Q: What does r2SCAN meta-GGA give for barium strontium iron oxide (Ba₄SrFe₃O₁₂) (Im3̄m)?
A: The mean combined spin moment of each Fe atom and the polarization it induces is 3.56 μ_B.

Q: What does r²SCAN+rVV10 give for potassium beryllium gallium bromide (KBeGaBr₄) (P2₁/m)?
A: The mh* along b is 1.6 m₀, the hole mass 4° off [101] is 1.6 m₀ and the mh at 20° to [100] is 4.3 m₀.

Task: estimate the r²SCAN+U shifted to the HSE06 gap result for K₄Na₂FeH₃F₁₂ (P2).
Answer: refractive index in the long-wavelength limit 1.40, optical dielectric constant 1.97, 589 nm refractive index 1.41, long-wavelength Δn 0.022, birefringence value (Δn) at λ = 589 nm 0.022 and νd 81

Q: What does r2SCAN meta-GGA give for Pt3Zn5 (Cmmm)?
A: The bandwidth of hyperbolic dispersion is 0.00 eV and the mean imaginary dielectric constant ε₂ due to interband transitions at wavelengths of 800 to 2500 nm is 35.